[ωB97X-D3(BJ)] gas-phase abstraction reaction of H atoms with SnCl₂ to give SnCl and HCl: doublet TS entropy relative to isolated reactants (T = 298 K, p = 1 bar) = -90.0 J/(mol K), ZPE contribution to ΔH‡ relative to the separated reactants on the doublet surface = 8.9 kJ mol⁻¹
[optB88-vdW//r2SCAN+rVV10] methylated a-SiO₂ (SiOCH model) with 2.8 Si-CH₃ and 1.4 OH per nm², reaction [C5H9O2]* + Ru(tmm)(CO)3 → [C5H9O2]Ru(tmm)(CO)2* + CO (Ru(tmm)(CO)3 = tricarbonyl(trimethylenemethane)ruthenium) at a full inhibitor layer of pivalic acid (bound by tBuCOOH + OH* → C5H9O2* + H2O; 0.7 per nm²), 1.45 nm² of surface per supercell (remark: not checked against measurements; an unconfirmed saddle; one patch of a glass that a learned potential made; the slab may have a lower form): energy of the transition state with respect to the separated reactants = 1.27 eV, energy barrier with respect to the adsorbed state = 2.03 eV
[r2SCAN on HSE06 geometries] monoclinic hafnium oxide [P2₁/c], N_O–Hᵢ pair, charge -1, spin 1/2, on the O site with 3 Hf at a mean 2.08 Å, about C1 symmetry, nucleus: Hf with 7 O at 2.05 to 2.26 Å, 5.71 Å from the atom with the most spin (remark: hardly checked against measurements for such a metal; this charge is never the stable one; the orbital term is left out, and may be large; the isotropic part lacks core polarization): isotropic hyperfine coupling constant of ¹⁷⁷Hf = 14.8 MHz, axial part (A∥ − A_iso)/2 of the ¹⁷⁷Hf hyperfine tensor = -0.42 MHz
[r²SCAN] NbAl3 [I4/mmm], (100) surface, D022 structure, 15.3 Å slab, relaxed in the 1×1 cell, cut between atomic planes 1.92 Å apart, with Nb and Al outermost on both sides, for the Al atom 0.04 Å below the outermost atom: vertical shift from the bulk lattice site (positive towards the vacuum) = -0.04 Å, displacement parallel to the surface from the ideal bulk site = 0.00 Å, Bader effective charge Q = 0.24 e, shortest Al-Nb interatomic distance = 2.696 Å